Computed values

CsNaCa6Si2As2 [P2/m], (001) surface; DFT (r2SCAN); surface energy per unit area 0.08 J/m2